DFT results

TaHfN in P4/nmm, No. 129 was studied in Ziman's formula (on r2SCAN's electron-phonon coupling, with PBEsol's spin-orbit correction), where its r2SCAN phonon-limited temperature coefficient of resistivity α at 300 K with any correction for spin-orbit coupling equals 0.393 % per K. NbTi2O6 in P42/mnm, No. 136 was studied in DFT (r2SCAN), where its largest atomic magnetic moment equals 0.27 μ_B, its net magnetization equals 0.12 T, its modulus of the electron spin polarization P(EF) equals 90 % and its energy of the lowest non-ferromagnetic order relative to the ferromagnetic state equals 12 meV per magnetic atom. AlGa7P8 in F-43m, No. 216 was studied in DFT (r2SCAN), where its clamped-ion permittivity ε∞ computed with the r2SCAN functional equals 9.11. Within r2SCAN's bands fitted to HSE06's (with spin-orbit coupling), As2Te2S in R-3m, No. 166 is found to have an input bandgap (HSE06+SOC) of 0.83 eV. Within DFT (r2SCAN), the (110) potassium trisulfide surface in Cmc21, No. 36 is found to have a γ_surf of 0.2 J/m^2. Within DFT (r2SCAN), BaAgGa6 in P4/mmm is found to have an average volume per atom of 21 Å^3/atom. Sc3LiO4 in Pm-3m, No. 221 was studied in r2SCAN, from the optical spectrum, where its free-carrier plasma frequency ωp equals 5.62 eV. cooperite (platinum(II) sulfide) was studied in DFT (r2SCAN), where its lattice contribution to the thermal conductivity along a at 300 K (Boltzmann transport, r2SCAN functional) equals 75.92 W/(m K), its b-axis lattice thermal conductivity at 300 K from the Boltzmann transport equation with r2SCAN equals 75.92 W/(m K), its lattice thermal conductivity κL in the c direction at 300 K from the phonon BTE with the r2SCAN functional equals 73.60 W/(m K), its phonon mean free path at 50% cumulative lattice thermal conductivity at 300 K (BTE, r2SCAN) equals 189.4 nm, its average lattice thermal conductivity κL at 300 K without isotope scattering (Boltzmann transport equation, r2SCAN) equals 78.88 W/(m K) and its proportion of the scattering of heat-conducting phonons due to four-phonon processes at 300 K with the r²SCAN meta-GGA equals 9.1 %. MgSiAsP in I212121, No. 24 was studied in DFT (r2SCAN), where its lattice contribution to the thermal conductivity at 300 K, maximized over direction (Boltzmann equation, r2SCAN functional) equals 19.09 W/(m K). V3Bi2Ba3O14 in P-1, No. 2 was studied in DFT (r2SCAN), where its largest atomic magnetic moment equals 0.25 μ_B, its net magnetization equals 0.00 T and its energy of the lowest non-ferromagnetic order relative to the ferromagnetic state equals -3 meV per magnetic atom. Within DFT (r2SCAN), thallium(III) sulfide in Cc, No. 9 is found to have a magnetization M of 0.0 μB per atom. KRh2P2 in I4/mmm was studied in DFT (r2SCAN), where its bulk modulus B equals 61 GPa. Within hybrid DFT (HSE06), AuLa4Te3 in Pm-3m, No. 221 (temperature: 300) (remark: without scattering by electrons; metallic, and in good metals electrons carry most of the heat; the lattice part leaves out scattering by electrons, so may be too high) is found to have a phonon thermal conductivity in the direction of highest conductivity at 300 K from HSE06 Boltzmann transport calculations of 7.89 W/(m K), a mean lattice contribution to the thermal conductivity at 300 K with all elements monoisotopic (Boltzmann equation, HSE06) of 8.00 W/(m K), an a-axis lattice thermal conductivity at 300 K (BTE, HSE06) of 7.89 W/(m K), a lattice contribution to the thermal conductivity along b at 300 K (Boltzmann transport, HSE06 hybrid functional) of 7.89 W/(m K) and a lattice part of the thermal conductivity parallel to c at 300 K (Boltzmann transport theory, HSE06 hybrid DFT) of 7.89 W/(m K). Within DFT (r2SCAN), strontium yttrium oxide in Pnma, No. 62 is found to have a ΔHf of -3.6 eV atom⁻¹. HfIr2 in I41/amd was studied in r2SCAN+rVV10, where its plasma frequency along the a axis equals 5.54 eV, its ωp,b equals 5.54 eV, its plasma frequency ωp along c equals 2.85 eV and its largest principal plasma frequency equals 5.54 eV. antiperovskite InLa3O in Pm-3m, No. 221 (spin-orbit: if heavy) was studied in linear response in r2SCAN, where its electron-phonon mass enhancement parameter λ equals 0.32.